At the r²SCAN+rVV10 level, 1T'-tantalum(IV) telluride shows a formation energy from the elements of -0.42 eV atom⁻¹.

According to r²SCAN+U, triclinic Cu7Cr8VO32 [P-1] has a formation energy from the elements of -1.44 eV atom⁻¹.

At the r2SCAN meta-GGA level, cubic Sr4MnTi3O12 [Im-3m] shows a formation energy from the elements of -3.25 eV atom⁻¹.

According to r2SCAN meta-GGA, rhombohedral Sc2Co3Be [R-3m] has a formation energy from the elements of -0.27 eV atom⁻¹.

According to r2SCAN meta-GGA, PaSbO5 [C2/c] has a formation energy from the elements of -2.70 eV atom⁻¹.

At the r²SCANh level, cubic cobalt sulfoantimonide [P2_13] shows a formation energy from the elements of -0.32 eV atom⁻¹.

According to HSE06 hybrid DFT, orthorhombic Pr3SbO7 [Cmcm] has a formation energy from the elements of -2.90 eV atom⁻¹.

At the r²SCAN+rVV10 level, trigonal Ge2Sb2Se5 [P-3m1] shows a formation energy from the elements of -0.23 eV atom⁻¹.